HSE06 predicts that the As vacancy next to O at the As position in zinc-blende GaAs (net spin 1 μB at charge +1 and 0 μB at charge 0, in a metastable form at charge +1) (remark: one charge is never the lowest (negative U)) has a ΔQ (+1/0) of 11.09 amu^½ Å and a max. atomic displacement, +1/0 of 0.87 Å.
TASK gives a near-interface O vacancy complexed with 2 H atoms at o-Hf0.5Zr0.5O2(100)/a-SiO2 (5.9 Å into the orthorhombic Hf0.5Zr0.5O2 from interface 1) (remark: one site in one model; the passivant doesn't stay bonded at the defect; the same calculation in HSE06 missed its lab check) an E(+4/+2) − E_v, orthorhombic Hf0.5Zr0.5O2 of 1.87 eV.